DFT results

compound; symmetry; case; theory; remark; aluminum-27 A-tensor principal value closest to zero [MHz]; intermediate-magnitude principal component of A(²⁷Al) [MHz]; principal ²⁷Al hyperfine coupling of largest magnitude [MHz]
α-Al2O3; R-3c; vanadium (V, which isn't a vacancy) on Al's site, charge 0, spin 1, about C3 symmetry, nucleus: Al with 6 O at 1.85 to 1.97 Å, 3.52 Å from the atom with the most spin, mean of 6 alike; HSE06; the isotropic part lacks core polarization; 2.45; 2.49; 4.29
monoclinic hafnium dioxide; -; Al_Hf-Ti_Hf complex, charge 0, spin 1/2, about C1 symmetry, nucleus: Al with 6 O at 1.85 to 2.10 Å, part of the defect, 2.1 Å from the atom with the most spin; HSE06; "a lower, rearranged state exists; the isotropic part lacks core polarization"; -13.3; -15.8; -15.8